DFT results

amorphous indium gallium zinc oxide with an atomic ratio of In:Ga:Zn = 2:1:2, O atom (bonded to 2 In, 1 Ga and 1 Zn; 3.15 Å from the defect) at interstitial H (charge -1; as H on metal; nearest metals In at 1.8 Å, In at 2.0 Å, In at 3.0 Å, Ga at 3.0 Å and Zn at 3.2 Å) by HSE06 on r2SCAN geometries (remark: such values missed their lab check; a learned potential made the glass; usually not the lowest form at this charge) -> ¹⁷O quadrupole coupling constant (C_Q) -1.42 MHz
SiO2 [P3121], α-quartz structure, in uniaxial strain normal to (11-20), lateral lattice held by DFT (r2SCAN) -> tensile Cauchy stress σ at a strain of 1.2% 1.06 GPa, tensile Cauchy stress σ at a strain of 3% 2.69 GPa, tensile Cauchy stress σ at a strain of 6% 5.81 GPa, tensile Cauchy stress σ at a strain of 9% 9.71 GPa, tensile Cauchy stress σ at a strain of 12% 14.5 GPa, tensile Cauchy stress σ at a strain of 15% 20.3 GPa
Al(C₂H₅)₂* + ScBr₃* → Al(C₂H₅)₂Br* + ScBr₂* on Al₃Sc(111) (Al/Sc termination) by rev-vdW-DF2 -> stretched Sc-Br bond length in the TS geometry (bond breaking) 3.95 Å, dTS(Al-Br), forming bond 2.68 Å, abs(ν_imag) at the TS, rigid slab 28 cm-1, net adsorbate charge at the transition state from Bader analysis -0.24 e, ZPE(TS) − ZPE(reactant state) -0.03 eV
beta-gallia, Ge_Ga–Vac_Ga complex, charge 0, spin 1, on the Ga site with 4 O at a mean 1.84 Å and the Ga site with 4 O at a mean 1.84 Å, about C2h symmetry, nucleus: Ge with 6 O at 1.90 to 1.93 Å, part of the defect, 3.72 Å from the atom with the most spin by hybrid DFT (HSE06) (remark: the isotropic part lacks core polarization) -> ⁷³Ge A-tensor principal component with the smallest absolute value 0.17 MHz, principal HFCC A(⁷³Ge), intermediate in magnitude 0.33 MHz, largest-magnitude principal value of the ⁷³Ge hyperfine tensor 0.34 MHz